TaPd₆Cu₅ (space group Cmmm, orthorhombic) | DFT (r2SCAN) | electrons per atom (filled shells, Ta 5d) 3.7 | band centre from the Fermi level (filled shells, Ta 5d) -3.80 eV | electrons per atom (filled shells, Pd 4d) 9.3 | band centre from the Fermi level (filled shells, Pd 4d) -3.34 eV | electrons per atom (filled shells, Cu 3d) 9.8 | band centre from the Fermi level (filled shells, Cu 3d) -2.47 eV
LiMnBr4 (space group P2/m) | r²SCAN+U+rVV10 | electrons per atom (filled shells, Mn 3d) 5.1 | band centre from the Fermi level (filled shells, Mn 3d) -3.95 eV | electrons per atom (filled shells, Br 4p) 5.5 | band centre from the Fermi level (filled shells, Br 4p) -2.00 eV
Cd₄Al₆O₁₂S (space group I4̄3m, cubic) | DFT (r2SCAN) | electrons per atom (filled shells, Cd 4d) 9.9 | band centre from the valence band top (filled shells, Cd 4d) -5.96 eV | electrons per atom (filled shells, Al 3p) 0.7 | band centre from the valence band top (filled shells, Al 3p) -2.70 eV | electrons per atom (filled shells, O 2p) 5.3 | band centre from the valence band top (filled shells, O 2p) -1.80 eV
C₁₅H₂₂O₂ (space group P2₁, monoclinic) | r²SCAN+rVV10 | electrons per atom (filled shells, C 2p) 2.9 | band centre from the valence band top (filled shells, C 2p) -4.59 eV | electrons per atom (filled shells, H 1s) 0.7 | band centre from the valence band top (filled shells, H 1s) -4.80 eV | electrons per atom (filled shells, O 2p) 4.6 | band centre from the valence band top (filled shells, O 2p) -3.37 eV
C₂₀H₂₆CoF₈N₄O₁₀ (space group P1̄, triclinic) | r²SCAN+rVV10 | electrons per atom (filled shells, C 2p) 2.3 | band centre from the valence band top (filled shells, C 2p) -6.74 eV | electrons per atom (filled shells, O 2p) 4.8 | band centre from the valence band top (filled shells, O 2p) -4.81 eV | electrons per atom (filled shells, F 2p) 5.1 | band centre from the valence band top (filled shells, F 2p) -7.17 eV
Cr13Mn3 (space group Amm2) | DFT (r2SCAN) | electrons per atom (filled shells, Cr 3d) 5.0 | band centre from the Fermi level (filled shells, Cr 3d) -2.78 eV | electrons per atom (filled shells, Mn 3d) 5.6 | band centre from the Fermi level (filled shells, Mn 3d) -3.58 eV
Ca₂Zn₅Ge₃ (space group Ibam, orthorhombic) | DFT (r2SCAN) | electrons per atom (filled shells, Zn 3d) 10 | band centre from the Fermi level (filled shells, Zn 3d) -7.82 eV | electrons per atom (filled shells, Ge 4s) 1.7 | band centre from the Fermi level (filled shells, Ge 4s) -8.90 eV | electrons per atom (filled shells, Ge 4p) 4.1 | band centre from the Fermi level (filled shells, Ge 4p) -3.09 eV
KTl₂VO₄ (space group Pmn2₁, orthorhombic) | r²SCAN+rVV10 | electrons per atom (filled shells, K 3p) 5.9 | band centre from the valence band top (filled shells, K 3p) -12.42 eV | electrons per atom (filled shells, Tl 6s) 1.7 | band centre from the valence band top (filled shells, Tl 6s) -3.74 eV | electrons per atom (filled shells, Tl 6p) 0.7 | band centre from the valence band top (filled shells, Tl 6p) -2.92 eV